First-principles data

When a neutral Y vacancy (next to 1 Bi and 5 Te) in Y4BiTe3 [I4/mmm] (40-atom cell, from the pure elements) is calculated with SevenNet-0 (machine-learned potential), the energy of formation is 0.23 eV.
We ran HSE06 hybrid DFT on Zr substituting for Cd in chalcopyrite CdSiAs2 [I-42d] (1 in 8) and found that its theoretical widest band gap in the vicinity of the Fermi level is 0.655 eV, its theoretical gap between the highest occupied and lowest unoccupied levels is 0.386 eV, its net spin magnetisation per cell is 2 μB and its largest atomic spin magnetic moment is 0.945 μB. In the lab, undoped CdSiAs2 (I-42d) shows a band gap of 1.6 eV.
We ran HSE06 hybrid DFT on a neutral vacant Au site (Va_Au) (site 5 of 7) in Au13Cu3 [Amm2] (32-site supercell) and found that its electronic density of states near the Fermi level (within about 0.4 eV) is 0.217 states/eV per atom.
We ran HSE06 hybrid DFT on the (100) surface of CaIr2SiGe [P4/nmm] (film thickness 8.3 Å) and found that its E_vac − EF is 4.16 eV.
We ran HSEsol on the (100) surface of ZrRhAg2 [I4/mmm] (film thickness 5.7 Å) and found that its electronic density of states near the Fermi level (within about 0.2 eV) is 0.432 states/eV per atom.
We ran r²SCAN+D3(BJ)-ATM on the (010) surface of Mg5VO6 [C2/m] (film thickness 9.0 Å) and found that its E_vac − EF is 3.25 eV.
We ran BEEF-vdW on the (0001) surface of Ta5W2 [R-3m] (13.0 Å film) (remark: doubtful: it includes the strain energy of another functional's geometry) and found that its surface energy γ is 3.34 J/m2.
When Cu3In2 [P-3m1] is calculated with r²SCAN+rVV10, the electronic density of states near the Fermi level (within about 0.2 eV) is 0.231 states/eV per atom.